Compound	Symmetry	System	Method	Remark	Result
P42/nmc HfO2(001) on P4/nmm LaCuOS(001)	-	-	r2SCAN+rVV10	-	shortest distance across the interface 1.96 Å
hexagonal MoS2(0001) deposited on tetragonal CuBS2(110)	-	-	r2SCAN+rVV10 with HSE06 band edges	-	valence band discontinuity ΔEv (positive if higher in the film) 0.351 eV; conduction band discontinuity ΔEc (positive if higher in the film) -0.939 eV
tetragonal BiOCl(001) deposited on rhombohedral CdCN2(01-12)	-	-	r2SCAN+rVV10 with HSE06 band edges	-	valence band discontinuity ΔEv (positive if higher in the film) -2.70 eV; conduction band discontinuity ΔEc (positive if higher in the film) -2.94 eV
cubic TiPtGe(110) deposited on cubic HfO2(110)	-	-	r2SCAN+rVV10 with HSE06 band edges	-	valence band discontinuity ΔEv (positive if higher in the film) 3.26 eV; conduction band discontinuity ΔEc (positive if higher in the film) -0.663 eV
cubic ZnGa2O4(110) covered by hexagonal PdTe(10-10)	-	-	r2SCAN+rVV10	-	shortest distance across the interface 2.05 Å; interface dipole potential -0.776 eV
a-Al0.5Y0.5O1.09N0.27/4H-SiC gate stack	-	-	dielectric-dependent PBE0	a learned potential made the glass	calculated insulator bandgap Eg 4.89 eV
W(110)–X2 oxyorthosilicate-structured Y2SiO5(−111) interface	-	-	r2SCAN+rVV10	this method failed a lab check: a work of adhesion's change between two substrates	work of interfacial separation per unit area 1.42 J/m²; adhesion energy Wad (capped at twice the metal's surface energy) 1.42 J/m²; Young contact angle θY 130 degrees
ErTaIr6	P4/mmm	(113) surface	r2SCAN	-	surface energy 2.62 J/m²